DFT (r2SCAN) predicts that Ti5TaSn2 (space group I4/mmm) has a total spin moment (SOC included) of 1.31 μB per formula unit.